Calculated properties

Task: estimate the PBEsol ΔSCF on r²SCAN+rVV10 geometries result for a surface O atom (bonded to 3 Si; 3.7 Å below the adsorbate-free surface's top heavy atom) beside reacted CO2 (inserted into a surface Si-O bond) on dried amorphous SiO2, with strained, exposed Si and 1.4 free OH per nm² (coverage 0.69 per nm²) (remark: its lab check passed, but had no case like this; one small patch, and a learned potential made the glass; the surface is metastable, as it has a lower form; other products may be lower).
Answer: oxygen 1s ionisation energy referred to the adsorbate-free surface's vacuum level after calibration against a single measured line 538.98 eV and XPS chemical shift of O 1s from the substrate component 0.80 eV